| compound | space group | functional | result |
|---|---|---|---|
| Zr2Pd3Cu | P4mm | r2SCAN | mean Bader basin volume V_Bader of Zr 13.2 Å³; mean Bader basin volume V_Bader of Pd 19.6 Å³; mean Bader basin volume V_Bader of Cu 15.2 Å³ |
| Cu6ZnIn | P-6m2 | r2SCAN | mean Bader basin volume V_Bader of Cu 12.5 Å³; mean Bader basin volume V_Bader of Zn 12.5 Å³; mean Bader basin volume V_Bader of In 15.5 Å³ |